Simulation summary

[DFT-r2SCAN] Zn4TeSe2S (I-42m): maximum directional lattice thermal conductivity at 300 K from the Boltzmann transport equation with r2SCAN = 12.89 W/mK